Calculated properties

wurtzite GaN, pair made of substitutional P on the N site and substitutional Mn on the Ga site, charge +1, spin 3/2, about Cs symmetry, nucleus: Mn with 3 N at 1.88 to 1.89 Å and 1 P at 2.21 Å, part of the defect and with the most spin
functional: PBEsol on HSE06 geometries
remark: not checked against measurements
e²Qq/h (⁵⁵Mn): -75.0 MHz

Ti2CN (space group I4_1/amd, No. 141), substitutional Mn on the C site, ordered alloy
functional: PBEsol on r²SCAN geometries
remark: not checked against measurements
defect formation energy of dissolved Mn, carbon chemical potential from diamond, Mn from its bulk: 5.50 eV

fluorinated m-HfO2(-111) with 18.3 F/nm², reaction Hf(acac)3* + F* → Hf vacancy + HfF(acac)3(g) at a top Hf atom (originally bonded to 6 F; already out on the surface, 6.3 Å from its lattice site), on a reconstructed surface, cell area 1.31 nm²
functional: r²SCAN+rVV10
remark: not checked against measurements; crowded by its periodic images; the surface has many rebuilt forms, and lower ones may exist; the surface is metastable, as it has a lower form
desorption energy (E_des) of the etch product: 4.17 eV

reaction MoCp(CO)2(NO)* + H* → Mo(CO)2(NO)* + CpH* on Mo(111)
functional: harmonic transition-state theory on r²SCAN+rVV10//rev-vdW-DF2
remark: the same calculation in rev-vdW-DF2 missed its lab check on barriers; an adsorbate's ring lies on the surface, and has nearly left its metal; the saddle is only one stage's, and another may be higher; DFT didn't follow the whole path
log10 of the forward rate constant in s⁻¹ at 200 °C, per site at unit coverages: -3.7
log10 of the forward rate constant in s⁻¹ at 300 °C, per site at unit coverages: -0.8
log10 of the forward rate constant in s⁻¹ at 400 °C, per site at unit coverages: 1.3

a-In-Zn-O (cation ratio In:Zn = 5:1), In atom (neighbours O at 2.08, 2.09, 2.13 and 2.17 Å; H at 2.24 Å; nearest metal Zn at 3.12 Å; 2.11 Å from the defect) at an O vacancy with one H 2.3 Å away (charge 0; as H on metal; the missing O was bonded to 3 In; the metals nearest to the vacant site are In at 1.9 Å, In at 2.1 Å, In at 2.2 Å, In at 2.9 Å and In at 3.3 Å)
functional: r2SCAN meta-GGA
remark: not checked against measurements; a learned potential made the glass; it may ionize in a larger cell; this method's Ga and In couplings were 30 to 70% too small in two measured radicals; the isotropic part lacks core polarization; this form is never the stable one in HSE06
Fermi contact term for ¹¹⁵In: 1094 MHz
¹¹⁵In hyperfine interaction along the principal axis of weakest coupling: 1050 MHz
¹¹⁵In HFCC (intermediate-magnitude principal component): 1054 MHz
largest-magnitude principal value of the ¹¹⁵In hyperfine tensor: 1178 MHz

Pt(111)/Pca2_1-Hf0.5Zr0.5O2(111)/Pt(111) junction in short circuit, 6 cation planes thick, ordered alloy, fcc Pt strained to fit the film, abrupt single-domain model, polarization counted from cubic fluorite, with Y in place of all the outermost cations and 1/2 O removed for each outermost cation at its top interface
functional: PBEsol with a finer k-mesh on r²SCAN+rVV10 geometries
remark: not checked against measurements; an electrode reconstructed
excess energy of the P↑ state over the P↓ state: 0.04 J/m²

SiC (space group F-43m), in compression along [110], other stresses relaxed
functional: r2SCAN meta-GGA
remark: past the first instability in r2SCAN
true stress in compression at 14% strain: 100.4 GPa
true stress in compression at 16% strain: 118.0 GPa
true stress in compression at 18% strain: 135.2 GPa
true stress in compression at 20% strain: 142.2 GPa
true stress in compression at 20.8% strain: 142.0 GPa
true stress in compression at 22% strain: 141.6 GPa

Ru(0001) with 1 ML of H in fcc sites, N atom (in a molecule with no bond to the surface; bonded to 2 C and Si) of intact adsorbed trimethyl(pyrrolidino)silane, at a coverage of 0.99/nm²
functional: r²SCAN ΔSCF on r²SCAN+rVV10 geometries
remark: not checked against measurements
initial-state part of the N 1s shift (relative to N bonded to 2 C and Si in gaseous SiMe3(NC4H8), after adding the adsorbate-free surface's work function): 0.94 eV

monoclinic ZrO2 (space group P2_1/c, No. 14), pair made of substitutional N on the O site and substitutional F on the O site, charge -1, spin 1/2, on the O site with 4 Zr at a mean 2.21 Å and the O site with 3 Zr at a mean 2.09 Å, about C1 symmetry, nucleus: N with 4 Zr at 2.11 to 2.22 Å, part of the defect, 4.58 Å from the atom with the most spin
functional: HSE06 hybrid DFT
¹⁴N isotropic hyperfine coupling constant: 0.12 MHz
dipolar hyperfine coupling T of ¹⁴N (A∥ = A_iso + 2T): 0.06 MHz
CQ(¹⁴N): 0.42 MHz
electric field gradient asymmetry parameter: 0.06
∫(ρ↑ − ρ↓) dV over the atom's Voronoi cell: 0.001 electrons

NiSi (space group Pnma, No. 62), randomly distributed substitutional Nb on Ni sites, concentration 24% on the nickel sublattice, 12.0 per 100 sites overall
functional: DFT (PBEsol)
remark: the lattice partly rebuilt itself on relaxing; a cell changed shape, which a film might not allow; not fully relaxed
typical Nb–Nb nearest-neighbor distance: 2.96 Å
typical nearest-neighbor distance from Nb to Ni: 2.75 Å
typical nearest-neighbor distance from Nb to Si: 2.51 Å
typical Ni–Ni nearest-neighbor distance: 2.61 Å
typical nearest-neighbor distance from Ni to Si: 2.27 Å
typical Si–Si nearest-neighbor distance: 2.57 Å

supported Fe_3 cluster on NH2- and NH-covered β-Si3N4(10-10) (4.5 and 4.5 per nm², respectively), prior to any reaction with the substrate
functional: rev-vdW-DF2
remark: the same calculation in r2SCAN+rVV10 missed its lab check; may include a change of the surface itself; an atom lies within the surface; rests on an intact structure that is metastable against reacting with the surface; the flat form isn't level
energy of the heaped or upright form relative to the flat-lying form: 0.14 eV

a-Ga-Zn-O (cation ratio Ga:Zn = 1:1), Ga atom (bonded to 5 O; 3.34 Å from the defect) at an O vacancy holding one H (charge +1; as H on metal; the missing O was bonded to 2 Ga and 1 Zn; nearest metals Ga at 1.6 Å, Ga at 2.0 Å, Zn at 2.5 Å, Zn at 3.1 Å and Zn at 3.3 Å)
functional: LAK on r²SCAN geometries
remark: such values missed their lab check; a learned potential made the glass
⁷¹Ga quadrupolar coupling constant C_Q: -22.5 MHz

anatase TiO2 (space group I41/amd), F on O's site next to N on O's site, charge +1, spin 1/2, about Cs symmetry, nucleus: F with 3 Ti at 2.05 to 2.26 Å, part of the defect, 2.54 Å from the atom with the most spin
functional: PBEsol on HSE06 geometries
remark: this charge is never the stable one; in a test radical the isotropic part was over 25% off the all-electron value
¹⁹F isotropic hyperfine interaction A_iso: -10.2 MHz
¹⁹F dipolar hyperfine coupling T (A∥ = A_iso + 2T): -4.62 MHz

bixbyite In2O3 (space group Ia-3, No. 206), pair made of a missing In atom and substitutional F on the O site, 6-fold O-coordinated In site, mean distance 2.19 Å, total magnetic moment 2 μB for q = +2 and 1 μB for q = +1
functional: HISS
remark: the same atoms are lower as another defect; the host also self-traps holes; such values missed their lab check
vertical valence-band-to-defect transition energy, initial charge +2: 2.39 eV

gaseous NbS, name: niobium monosulfide
functional: binary-encounter-Bethe (BEB) theory on G0W0 levels//ωB97X-D3(BJ)
remark: not checked against measurements
total electron-impact ionization cross section at 8 eV: 0.208 Å²
total electron-impact ionization cross section at 10 eV: 1.21 Å²
total electron-impact ionization cross section at 12 eV: 2.96 Å²
total electron-impact ionization cross section at 15 eV: 5.18 Å²
total electron-impact ionization cross section at 20 eV: 7.70 Å²
total electron-impact ionization cross section at 30 eV: 10.3 Å²

bare (010)-oriented β-Ga2O3 surface, band of the Hf-O stretch of O bonded to two Ga and Hf (mixed with the Ga-O stretch of O bonded to two Ga and Hf; skeletal bend at Ga bonded to five O; one mode per cell) at the reacting site after the step HfCl4 → HfCl3* + Cl*, supercell cross-section 1.4 nm²
functional: r²SCAN+rVV10
remark: such values missed their lab check in r2SCAN+rVV10; other bonds also changed, which the equation doesn't show; the product may have lower forms
harmonic normal-mode frequency: 658 cm^-1

bare bixbyite Y2O3(111), reaction Y* + 3 CH3COOH(g) → Y vacancy holding 3 H + Y(CH3COO)3(g) at a top Y atom (originally bonded to 5 O), 1.94 nm² cell
functional: RPBE//r²SCAN+rVV10
remark: r2SCAN+rVV10 missed its lab check on which materials etch
net reaction energy per atom removed: -1.10 eV

hydroxylated α-Al2O3(0001) with 15.3 bridging OH/nm², reaction O-Al(OiPr)2* + H2O → O-Al(OH)(OiPr)* + iPrOH (co-reactant's ligand exchange; following O-H* + Al(OiPr)3 → O-Al(OiPr)2* + iPrOH; the grafted Al is bonded to one O and two OH of the surface), periodic surface cell, 1.37 nm²
functional: HSE06-D3(BJ)//r²SCAN+rVV10
remark: r2SCAN+rVV10 missed its lab check on barriers
transition-state energy relative to the adsorbed state: 0.40 eV
ΔE‡ measured from the infinitely separated reactants: -0.22 eV
reverse activation energy from the adsorbed products: 0.07 eV
overall energy barrier including desorption (largest rise from any state to a later one): 0.79 eV

isolated Pt adatom at the A-type step (square microfacet) of Ti(0001)
functional: transition-state theory on RPBE with PBEsol's prefactor
remark: the same calculation in r2SCAN+rVV10 missed its lab check on barriers
terrace hopping rate per path at 25 °C: 1.4e+08 s⁻¹
terrace hopping rate per path at 100 °C: 9.8e+08 s⁻¹
terrace hopping rate per path at 250 °C: 8.8e+09 s⁻¹
terrace hopping rate per path at 400 °C: 3e+10 s⁻¹

gas-phase ligand-exchange reaction NbCl5 + GeH4 → NbHCl4 + GeH3Cl
functional: ωB97M-V//ωB97X-D3(BJ)
remark: not checked against measurements
enthalpy change of the reaction at 298 K: 28.1 kJ/mol
Gibbs free energy change for the reaction at 100 °C and 1 bar: 17.2 kJ/mol
Gibbs free energy change for the reaction at 200 °C and 1 bar: 14.0 kJ/mol
Gibbs free energy change for the reaction at 300 °C and 1 bar: 10.8 kJ/mol
Gibbs free energy change for the reaction at 400 °C and 1 bar: 7.6 kJ/mol

diamond cubic Si (space group Fd-3m, No. 227), pair made of Sn on a lattice site and Au on a lattice site, charge +1, spin 1, about C3v symmetry, nucleus: Si with 4 Si at 2.35 to 2.36 Å, 5.94 Å from the atom with the most spin, mean of 6 alike
functional: r²SCAN on HSE06 geometries
remark: the ground state is unsure; the isotropic part lacks core polarization
²⁹Si isotropic hyperfine coupling constant: -9.29 MHz
²⁹Si anisotropic hyperfine parameter b (with A∥ = a + 2b): -2.24 MHz

hydrolytic Mo–N bond cleavage with H3O⁺ in acidic aqueous solution (oxidised molybdenum nitride surface modelled as a MoO2(OH)-NHMoO2OH cluster), reactants plus 3 explicit H2O, etchant conc. 1 M, hydrolysis route
functional: ωB97M-V/SMD//B3LYP-D4
remark: this method missed its lab check; includes the metal's uptake of water; the metal may hold too few waters; forms with a further bridge, which can be much lower, were left out
reactant complex (RC) electronic energy relative to infinitely separated reactants: -100.0 kJ/mol
ΔE_elec(TS, Mo–N cleavage) vs. separated reactants: -66.4 kJ/mol
electronic energy of the post-reaction complex with respect to the separated reactants: -149.8 kJ/mol

PdSi (space group Pnma, No. 62), interstitial O
functional: r²SCAN + defect scattering theory
remark: not checked against measurements; another form may be the real one
Δρ0,b/c in the dilute limit: 27.1 μΩ cm per at.%

BN (space group F-43m), C on B's site, net spin 0 μB at charge +1 and 1 μB at charge 0
functional: HSE06 hybrid DFT
remark: one charge is never the lowest (negative U); from an extrapolated curve; such values missed their lab check
Franck–Condon relaxation energy in charge state 0 after a vertical transition from charge state +1: 1.92 eV
dimensionless Huang–Rhys coupling constant S for the defect relaxing in charge state 0 from its charge +1 geometry: 23